## CuGa3Hf3 (C2/m)
DFT (PBEsol) results
near-Fermi-level density of states (DOS, window half-width ≈ 0.4 eV): 0.567 states/eV per atom

## Mo2V9 (C2/m)
r2SCAN+SOC results
near-Fermi-level density of states (DOS, window half-width ≈ 0.4 eV): 1.297 states/eV per atom

## BaO8P2Y (P-3m1), silicon at the phosphorus position, site fraction 1/6
HSE06 hybrid DFT results
near-Fermi-level density of states (DOS, window half-width ≈ 0.4 eV): 0.563 states/eV per atom

## Hf3NZn3 (Fd-3m), gallium at the zinc position (12-fold site), site fraction 1/12
vdW-DF-cx results
near-Fermi-level density of states (DOS, window half-width ≈ 0.4 eV): 0.577 states/eV per atom

## YMn2Al5 (I4/mmm), neutral Y-on-Al antisite (12-fold site), 32-atom cell
HSE12s results
near-Fermi-level density of states (DOS, window half-width ≈ 0.4 eV): 0.328 states/eV per atom
spin polarisation near the Fermi level: -30.47 %
maximum spin magnetic moment on a single atom: 4.108 Bohr magnetons

## SrAu2Cu (R-3m)
r2SCAN+rVV10 results
near-Fermi-level density of states (DOS, window half-width ≈ 0.4 eV): 0.269 states/eV per atom

## Sc3Sn5 (P-62m)
OFR2 results
near-Fermi-level density of states (DOS, window half-width ≈ 0.4 eV): 0.738 states/eV per atom

## BiLa2O2 (I4/mmm), gallium at the bismuth position, site fraction 1/5
r2SCAN meta-GGA results
near-Fermi-level density of states (DOS, window half-width ≈ 0.4 eV): 0.295 states/eV per atom

## C3GaV4 (P63/mmc)
r2SCAN+rVV10 results
near-Fermi-level density of states (DOS, window half-width ≈ 0.4 eV): 0.406 states/eV per atom

## HfPtTe4 (P-3m1), neutral Pt vacancy, 24-atom cell
rev-vdW-DF2 results
near-Fermi-level density of states (DOS, window half-width ≈ 0.4 eV): 0.374 states/eV per atom

## V2Cl3Br3 (P-62m), Ti substituting for V, 16.7% Ti
SCAN+rVV10 results
near-Fermi-level density of states (DOS, window half-width ≈ 0.4 eV): 0.424 states/eV per atom
spin polarisation near the Fermi level: 99.47 %
net spin magnetization integrated over the cell: 11 Bohr magnetons
maximum spin magnetic moment on a single atom: 2.129 Bohr magnetons

## BiO2Y2 (I4/mmm), cadmium at the yttrium position, x_Cd = 10%
DFT-LDA results
near-Fermi-level density of states (DOS, window half-width ≈ 0.4 eV): 0.140 states/eV per atom

## Mg2Fe3P (R-3m), Ru substituting for Fe, 1 in 12
AM05 results
remark: not the ground state
near-Fermi-level density of states (DOS, window half-width ≈ 0.4 eV): 0.826 states/eV per atom
spin polarisation near the Fermi level: -40.14 %
net spin magnetization integrated over the cell: 19.34 Bohr magnetons
maximum spin magnetic moment on a single atom: 1.836 Bohr magnetons

## Al6BaRh (P4/mmm)
DFT (PBEsol) results
near-Fermi-level density of states (DOS, window half-width ≈ 0.4 eV): 0.382 states/eV per atom

## LaRu2Si2N (I4/mmm)
HSE06 hybrid DFT results
near-Fermi-level density of states (DOS, window half-width ≈ 0.4 eV): 0.172 states/eV per atom
shear modulus (VRH average): 70.64 GPa
aggregate Young's modulus Y (VRH): 188.4 GPa
single-crystal elastic constant C11: 273.4 GPa
single-crystal elastic constant C12: 129.8 GPa
single-crystal elastic constant C13: 154.5 GPa

## Cu2PdSiTe4 (I-42m), neutral copper-on-silicon antisite defect, 32 atoms per supercell
vdW-DF-cx results
near-Fermi-level density of states (DOS, window half-width ≈ 0.4 eV): 0.588 states/eV per atom